| formula | symmetry | functional | volume [Å³/atom] |
|---|---|---|---|
| ThPtP | P-6m2 | DFT-r2SCAN | 20.4 |